DFT results

compound; symmetry; functional; heat of formation [eV/atom]
cubic MgIn₂N₂F₂; F-43m; PBE; -0.91